DFT results

| Compound | Space group | Functional | Anisotropy constant K [MJ/m³] | Magneto-crystalline anisotropy energy E_MCA [meV per magnetic atom] |
|---|---|---|---|---|
| Sc2CoAs | Amm2 | r2SCAN + spin-orbit coupling | 0.0052 | 0.0023 |